DFT results

[Boltzmann equation in r²SCAN] cubic La2O3 in Ia-3, temperature: 600: average lattice thermal conductivity at 600 K (r2SCAN) = 3.42 W/m-K, minimum principal component of κph(600 K) from the BTE at the r²SCAN level = 3.42 W/m-K, r2SCAN Boltzmann-transport lattice thermal conductivity anisotropy (highest/lowest direction) at 600 K = 1.00, mean phonon Γ/ω at 600 K (r2SCAN BTE) = 5.14 %, relative coherence contribution to the lattice thermal conductivity at 600 K (BTE, r2SCAN) = 22.78 %
[Boltzmann equation in r²SCAN] Y3ScO6 in Ia-3, temperature: 600: average lattice thermal conductivity at 600 K (r2SCAN) = 4.49 W/m-K, minimum principal component of κph(600 K) from the BTE at the r²SCAN level = 4.49 W/m-K, r2SCAN Boltzmann-transport lattice thermal conductivity anisotropy (highest/lowest direction) at 600 K = 1.00, mean phonon Γ/ω at 600 K (r2SCAN BTE) = 3.95 %, relative coherence contribution to the lattice thermal conductivity at 600 K (BTE, r2SCAN) = 21.05 %